DFT-r2SCAN predicts that Y₃PdGa₃Si₂ [#189] has a ⟨V_Bader⟩(Y) of 15.6 Å³, a ⟨V_Bader⟩(Pd) of 21.7 Å³, a ⟨V_Bader⟩(Ga) of 18.4 Å³ and a ⟨V_Bader⟩(Si) of 24.9 Å³. r²SCAN+U gives MgV₄O₁₀ [#2] a ⟨V_Bader⟩(Mg) of 4.6 Å³, a ⟨V_Bader⟩(V) of 7.3 Å³ and a ⟨V_Bader⟩(O) of 14.8 Å³. r²SCAN+rVV10 predicts that Cs₂P₃ [#70] has a ⟨V_Bader⟩(Cs) of 39.7 Å³ and a ⟨V_Bader⟩(P) of 30.9 Å³. r²SCAN+rVV10 predicts that Ga₂S₃ (gallium(III) sulfide) [#12] has a ⟨V_Bader⟩(Ga) of 12.4 Å³ and a ⟨V_Bader⟩(S) of 28.8 Å³. r²SCAN+rVV10 predicts that C₂₈H₃₄N₄O₄ [#2] has a ⟨V_Bader⟩(C) of 8.7 Å³, a ⟨V_Bader⟩(H) of 6.7 Å³, a ⟨V_Bader⟩(O) of 13.8 Å³ and a ⟨V_Bader⟩(N) of 15.6 Å³. r²SCAN+rVV10 predicts that Tl₂AcPuS₄ [#10] has a ⟨V_Bader⟩(Tl) of 31.6 Å³, a ⟨V_Bader⟩(Ac) of 24.5 Å³, a ⟨V_Bader⟩(Pu) of 21.1 Å³ and a ⟨V_Bader⟩(S) of 30.6 Å³. r²SCAN+U gives CuAl₂O₄ (copper aluminate) [#141] a ⟨V_Bader⟩(Cu) of 10.2 Å³, a ⟨V_Bader⟩(Al) of 3.2 Å³ and a ⟨V_Bader⟩(O) of 12.2 Å³. DFT-r2SCAN predicts that Sr₂Pd₄InGe₃ [#115] has a ⟨V_Bader⟩(Sr) of 18.4 Å³, a ⟨V_Bader⟩(Pd) of 22.2 Å³, a ⟨V_Bader⟩(In) of 20.5 Å³ and a ⟨V_Bader⟩(Ge) of 19.7 Å³. DFT-r2SCAN gives thiospinel ZnCo₂S₄ a ⟨V_Bader⟩(Zn) of 13.3 Å³, a ⟨V_Bader⟩(Co) of 9.2 Å³ and a ⟨V_Bader⟩(S) of 19.6 Å³. DFT-r2SCAN gives Ti₃Mn₄Ge₄ [#71] a ⟨V_Bader⟩(Ti) of 11.6 Å³, a ⟨V_Bader⟩(Mn) of 13.1 Å³ and a ⟨V_Bader⟩(Ge) of 19.9 Å³. DFT-r2SCAN predicts that Sr₄In₂N [#141] has a ⟨V_Bader⟩(Sr) of 21.9 Å³, a ⟨V_Bader⟩(In) of 50.8 Å³ and a ⟨V_Bader⟩(N) of 21.2 Å³. DFT-r2SCAN gives Cu₂HfTeS₂ [#12] a ⟨V_Bader⟩(Cu) of 13.9 Å³, a ⟨V_Bader⟩(Hf) of 13.4 Å³, a ⟨V_Bader⟩(Te) of 33.0 Å³ and a ⟨V_Bader⟩(S) of 28.9 Å³. DFT-r2SCAN predicts that Sr₄LaIn₅ [#123] has a ⟨V_Bader⟩(Sr) of 21.8 Å³, a ⟨V_Bader⟩(La) of 26.9 Å³ and a ⟨V_Bader⟩(In) of 43.0 Å³. r²SCAN+rVV10 predicts that In₇Bi₃ [#65] has a ⟨V_Bader⟩(In) of 26.5 Å³ and a ⟨V_Bader⟩(Bi) of 32.3 Å³. DFT-r2SCAN predicts that Ni₆Pt₁₂Cu [#148] has a ⟨V_Bader⟩(Ni) of 10.1 Å³, a ⟨V_Bader⟩(Pt) of 16.1 Å³ and a ⟨V_Bader⟩(Cu) of 9.9 Å³. r²SCAN+rVV10 gives La₈P₃Te₄S [#166] a ⟨V_Bader⟩(La) of 23.6 Å³, a ⟨V_Bader⟩(P) of 32.7 Å³, a ⟨V_Bader⟩(Te) of 41.7 Å³ and a ⟨V_Bader⟩(S) of 29.8 Å³.